Computed values

We ran r2SCAN+rVV10 on rutile TiO2 with 1 Sn for Ti in 8 formula units ((101) film clamped to the lattice of RuO2, space group P-1) (remark: not checked against measurements; for one orientation of the dopants) and found that its average Ti bond length is 1.946 Å, its shortest Ti–ligand distance is 1.913 Å, its effective CN of Ti atoms is 6, its largest Ti displacement magnitude u_max from ideal positions is 0.06 Å, its average Sn bond length is 2.028 Å and its shortest Sn–ligand distance is 2.003 Å.
When the anatase polymorph of TiO2 with 1 Al and 1 Ta incorporated substitutionally at Ti sites for every 16 formula units (energetically preferred among the configurations studied, mechanically free, space group No. 25 (Pmm2)) is calculated with r2SCAN+rVV10 (remark: not checked against measurements), the average Ti bond length is 1.944 Å, the effective CN of Ti atoms is 5.9, the average Al bond length is 1.911 Å, the effective CN of Al atoms is 6, the average Ta bond length is 1.968 Å and the effective CN of Ta atoms is 6.
We ran r2SCAN+rVV10 on anatase (TiO2)_8 containing 1 substitutional Hf at Ti positions ((001) epitaxial film at a biaxial misfit strain of +2%, P2 phase) (remark: not checked against measurements) and found that its average Ti bond length is 1.959 Å, its shortest Ti–ligand distance is 1.878 Å, its effective CN of Ti atoms is 5.9, its largest Ti displacement magnitude u_max from ideal positions is 0.13 Å, its average Hf bond length is 2.061 Å and its shortest Hf–ligand distance is 2.046 Å.
When Sc-doped α-PbO2-type TiO2 (2 Sc_Ti + 1 V_O per 8 f.u.) (most stable of the configurations tested, unstressed, P1 space group) is calculated with r2SCAN+rVV10 (remark: not checked against measurements; the α-PbO2-type cell is partly reconstructed; the α-PbO2-type cell's phonons weren't tested), the average Ti bond length is 1.935 Å, the effective CN of Ti atoms is 5.4, the average Sc bond length is 2.127 Å and the effective CN of Sc atoms is 6.4.
When Ruddlesden-Popper Sr3Ti2O7 with 2 La for Sr and 2 Al for Ti in 2 formula units (lowest arrangement found, stress-free, space group Cmcm) is calculated with r2SCAN+rVV10 (remark: not checked against measurements), the average Ti bond length is 1.944 Å, the shortest Ti–ligand distance is 1.923 Å, the effective CN of Ti atoms is 6, the largest Ti displacement magnitude u_max from ideal positions is 0.05 Å and the largest O displacement magnitude u_max from ideal positions is 0.07 Å.
When a superlattice of alternating rutile TiO2 and SiO2 layers in the (101) orientation (1/3 cation-layer period, stress-free, P21 symmetry) is calculated with r2SCAN+rVV10 (remark: not checked against measurements), the average Ti bond length is 1.927 Å, the shortest Ti–ligand distance is 1.893 Å, the effective CN of Ti atoms is 5.9, the largest Ti displacement magnitude u_max from ideal positions is 0.04 Å, the average Si bond length is 1.784 Å and the shortest Si–ligand distance is 1.747 Å.
When anatase (TiO2)_8 containing 5 substitutional Sn at Ti positions (one quasirandom arrangement, vanishing stress tensor, sp. gr. P2) is calculated with r2SCAN+rVV10 (remark: not checked against measurements), the average Ti bond length is 1.962 Å, the effective CN of Ti atoms is 5.9, the average Sn bond length is 2.050 Å and the effective CN of Sn atoms is 6.
When anatase TiO2 with 2 Er for Ti and 1 O vacancy in 8 formula units (lowest arrangement found, stress-free, space group P1) is calculated with r2SCAN+rVV10 (remark: not checked against measurements; the anatase cell is probably only metastable; the anatase cell is partly reconstructed), the average Ti bond length is 1.900 Å, the effective CN of Ti atoms is 4.9, the average Er bond length is 2.236 Å and the effective CN of Er atoms is 6.4.
We ran r2SCAN+rVV10 on α-PbO2-type TiO2 with 4 Ta for Ti and 1 Ti vacancy in 12 formula units (most stable of the configurations tested, unstressed, P1 space group) (remark: not checked against measurements; the α-PbO2-type cell's phonons weren't tested) and found that its average Ti bond length is 1.935 Å, its effective CN of Ti atoms is 5.3, its average Ta bond length is 1.964 Å and its effective CN of Ta atoms is 5.5.
When TiO2 in its anatase form (epitaxial (112) film, -3% in-plane biaxial strain, C2/c symmetry) is calculated with r2SCAN+rVV10 (remark: not checked against measurements), the average Ti bond length is 1.933 Å, the shortest Ti–ligand distance is 1.909 Å, the effective CN of Ti atoms is 6, the largest Ti displacement magnitude u_max from ideal positions is 0.07 Å and the largest O displacement magnitude u_max from ideal positions is 0.06 Å.
We ran r2SCAN+rVV10 on the anatase polymorph of TiO2 with 1 Zn and 2 Sb incorporated substitutionally at Ti sites for every 8 formula units (most stable of the configurations tested, unstressed, P2 space group) (remark: not checked against measurements) and found that its average Ti bond length is 1.945 Å, its effective CN of Ti atoms is 5.7, its average Sb bond length is 1.970 Å, its effective CN of Sb atoms is 6, its average Zn bond length is 2.071 Å and its effective CN of Zn atoms is 5.7.
We ran r2SCAN+rVV10 on α-PbO2-type TiO2 with 1 Zr for Ti in 8 formula units (stress-free, space group C2) (remark: not checked against measurements; the α-PbO2-type cell's phonons weren't tested) and found that its average Ti bond length is 1.942 Å, its effective CN of Ti atoms is 5.5, its average Zr bond length is 2.073 Å and its effective CN of Zr atoms is 5.7.
When a superlattice of alternating rutile TiO2 and HfO2 layers in the (001) orientation (alternating 2 and 1 cation layers, stress-free, space group P21/c) is calculated with r2SCAN+rVV10 (remark: not checked against measurements; the rutile cell can't hold a distortion that may lower it; functionals give different space groups), the average Ti bond length is 1.962 Å, the shortest Ti–ligand distance is 1.929 Å, the effective CN of Ti atoms is 5.9, the largest Ti displacement magnitude u_max from ideal positions is 0.05 Å, the average Hf bond length is 2.070 Å and the shortest Hf–ligand distance is 2.065 Å.
We ran r2SCAN+rVV10 on brookite TiO2 with 1 Al for Ti and 1 V for Ti in 16 formula units (most stable of the configurations tested, unstressed, P1 space group) (remark: not checked against measurements; the brookite cell's phonons weren't tested) and found that its average Ti bond length is 1.937 Å, its effective CN of Ti atoms is 5.7, its average V bond length is 1.817 Å, its effective CN of V atoms is 4.8, its average Al bond length is 1.901 Å and its effective CN of Al atoms is 6.
We ran r2SCAN+rVV10 on the 180° (100) domain wall of tetragonal PbTiO3 (+1% in-plane biaxial strain, polar axis out of plane) and found that its d_mean(Ti) inside a domain is 2.007 Å, its d_mean(Pb) inside a domain is 2.659 Å, its mean bond distance around Ti atoms at the domain wall is 2.002 Å, its mean bond distance around Pb atoms at the domain wall is 2.820 Å, its mean lead bond length at the transition state of the moving domain wall is 2.825 Å and its mean titanium bond length at the transition state of the moving domain wall is 1.994 Å.
When the 16-formula-unit anatase TiO2 cell containing 1 Mg_Ti and 1 oxygen vacancy (V_O) (Pm-symmetry configuration, lowest in energy of those found, stress σ = 0) is calculated with r2SCAN+rVV10 (remark: not checked against measurements), the average Ti bond length is 1.931 Å, the effective CN of Ti atoms is 5.7, the average Mg bond length is 2.028 Å and the effective CN of Mg atoms is 4.9.
We ran r2SCAN+rVV10 on anatase TiO2 with 1 Be for Ti and 2 interstitial H in 8 formula units (lowest arrangement found, stress-free, space group P1) (remark: not checked against measurements) and found that its average Ti bond length is 1.936 Å, its effective CN of Ti atoms is 5.6, its average Be bond length is 1.658 Å, its effective CN of Be atoms is 3.7, its average H bond length is 0.980 Å and its effective CN of H atoms is 1.
We ran r2SCAN+rVV10 on rutile TiO2 with 2 La_Ti and 1 V_O per 8-f.u. cell (most energetically favorable configuration examined, (001) film with +2% biaxial misfit strain, symmetry P1) (remark: not checked against measurements; the rutile cell is partly reconstructed) and found that its average Ti bond length is 1.905 Å, its shortest Ti–ligand distance is 1.725 Å, its effective CN of Ti atoms is 4.8, its largest Ti displacement magnitude u_max from ideal positions is 0.75 Å, its average La bond length is 2.401 Å and its shortest La–ligand distance is 2.312 Å.
We ran r2SCAN+rVV10 on anatase-phase TiO2 with 2 Ti replaced by In and 2 O replaced by F in a cell of 8 formula units (lowest-energy arrangement identified, zero stress, space group P-421m) (remark: not checked against measurements) and found that its average Ti bond length is 1.939 Å, its shortest Ti–ligand distance is 1.847 Å, its effective CN of Ti atoms is 5.9, its largest Ti displacement magnitude u_max from ideal positions is 0.21 Å, its average In bond length is 2.104 Å and its shortest In–ligand distance is 2.047 Å.
We ran r2SCAN+rVV10 on rutile TiO2 with 4 Te for Ti in 8 formula units (one quasi-random cell, stress-free, space group P1) (remark: not checked against measurements; functionals give different forms of the rutile cell) and found that its average Ti bond length is 1.905 Å, its shortest Ti–ligand distance is 1.729 Å, its effective CN of Ti atoms is 4.5, its largest Ti displacement magnitude u_max from ideal positions is 0.38 Å, its average Te bond length is 1.976 Å and its shortest Te–ligand distance is 1.875 Å.
We ran r2SCAN+rVV10 on anatase TiO2 with 1 N for O and 1 interstitial H in 8 formula units (lowest arrangement found, stress-free, space group Cm) (remark: not checked against measurements) and found that its average Ti bond length is 1.952 Å, its effective CN of Ti atoms is 5.9, its average H bond length is 1.027 Å and its effective CN of H atoms is 1.